DFT results

YbPdAl$_2$ in Cmcm, No. 63 was studied in r2SCAN, where its absolute value of the volume change per inserted hydrogen atom equals 1.2 Å3.